Within PET-OMat-S (machine-learned potential), Fe2AuNi4 (Imm2) is found to have an enthalpy of formation of 0.0 eV atom⁻¹.

Within DFT-HSE06, trigonal TiMo2SiC4 (P3m1, #156) is found to have an enthalpy of formation of 0.2 eV atom⁻¹.